Calculated properties

clean Ge(001)-(2×1) surface, reaction C (adatom) + Ge (top layer) → C (top layer) + Ge (adatom) (incorporation of an adatom), 2.56 nm² cell by rev-vdW-DF2//r2SCAN+rVV10 (remark: not checked against measurements; includes a rearrangement of the surface) -> E_incorp (negative if energetically favourable) -0.87 eV
clean Si(001)-2×1, strained by −1.5% in its plane, reaction Ge (adatom) + Si (top layer) → Ge (top layer) + Si (adatom) (incorporation of an adatom), 2.29 nm² cell by RPBE//r2SCAN+rVV10 (remark: not checked against measurements) -> E_incorp (negative if energetically favourable) 0.06 eV
clean Si(001)-(2×1) under +3.0% biaxial strain, reaction Ga (adatom) + Si (top layer) → Ga (top layer) + Si (adatom) (incorporation of an adatom), 2.51 nm² cell by RPBE//r2SCAN+rVV10 (remark: not checked against measurements; a bare dimer is flat rather than buckled in some state; includes a rearrangement of the surface; its electronic state is in doubt; on this stretched face a flat dimer may be lower) -> E_incorp (negative if energetically favourable) 0.32 eV
unpassivated clean GaN(10-10) surface, reaction Si (adatom) + Ga (top layer) → Si (top layer) + Ga (adatom) (incorporation of an adatom), 1.32 nm² cell by HSE06-D3(BJ)//r2SCAN+rVV10 (remark: not checked against measurements) -> E_incorp (negative if energetically favourable) -1.62 eV
clean Si(001)-(2×1) under +3.0% biaxial strain, reaction Al (adatom) + Si (top layer) → Al (top layer) + Si (adatom) (incorporation of an adatom), 2.51 nm² cell by HSE06-D3(BJ)//r2SCAN+rVV10 (remark: not checked against measurements; a bare dimer is flat rather than buckled in some state; includes a rearrangement of the surface; on this stretched face a flat dimer may be lower) -> E_incorp (negative if energetically favourable) -0.34 eV